With PBEsol + Boltzmann transport with a constant mean free path, we obtain for Ti2AlC MAX phase (space group P63/mmc) (r2SCAN structure) (remark: not checked against measurements) a Δρ⊥/ρ0 (orbital, averaged over three axes, Bλ = 100 T·nm) of 1.1 %, a Δρ⊥/ρ0 (orbital, averaged over three axes, Bλ = 1000 T·nm) of 34 %, an orbital LMR at B × MFP = 100 T nm (mean of three axes) of 0.38 % and an orbital LMR at B × MFP = 1000 T nm (mean of three axes) of 5.6 %.
With LAK + Boltzmann transport with a constant mean free path, we obtain for TlMgY (space group P6̄2m, hexagonal) (DFT-r2SCAN optimised crystal structure) (remark: not checked against measurements) a Δρ⊥/ρ0 (orbital, averaged over three axes, Bλ = 100 T·nm) of 2.1 %, a Δρ⊥/ρ0 (orbital, averaged over three axes, Bλ = 1000 T·nm) of 110 %, an orbital LMR at B × MFP = 100 T nm (mean of three axes) of 0.58 % and an orbital LMR at B × MFP = 1000 T nm (mean of three axes) of 12 %.
With r2SCAN + SOC + Boltzmann transport with a constant mean free path, we obtain for SnNi₂Zr₂ (space group P4₂/mnm, tetragonal) (DFT-r2SCAN optimised crystal structure) (remark: not checked against measurements) a Δρ⊥/ρ0 (orbital, averaged over three axes, Bλ = 100 T·nm) of 3.4 %, a Δρ⊥/ρ0 (orbital, averaged over three axes, Bλ = 1000 T·nm) of 88 %, an orbital LMR at B × MFP = 100 T nm (mean of three axes) of 0.94 % and an orbital LMR at B × MFP = 1000 T nm (mean of three axes) of 15 %.
With HSE06 + Boltzmann transport with a constant mean free path, we obtain for NiNb₄Si (space group P4/mcc, tetragonal) (DFT-r2SCAN optimised crystal structure) (remark: not checked against measurements) a Δρ⊥/ρ0 (orbital, averaged over three axes, Bλ = 100 T·nm) of 3.7 %, a Δρ⊥/ρ0 (orbital, averaged over three axes, Bλ = 1000 T·nm) of 79 %, an orbital LMR at B × MFP = 100 T nm (mean of three axes) of 1.5 % and an orbital LMR at B × MFP = 1000 T nm (mean of three axes) of 19 %.